DFT results

When the reaction Ru(dmpd)* + O* → Ru(CH3C(CH2)CC(CH2)CH3)* + OH* on Ru(10-11) (dmpd: 2,4-dimethylpentadienyl) is calculated with RPBE//rev-vdW-DF2 (remark: this method puts whole depositions too far uphill), the Δ<sub>r</sub>E for separately adsorbed species is 0.71 eV.
When the reaction CH3NCH2* + O* → CH3NCH* + OH* on Mo(111) is calculated with optB88-vdW//rev-vdW-DF2 (remark: not checked against measurements), the Δ<sub>r</sub>E for separately adsorbed species is 0.57 eV.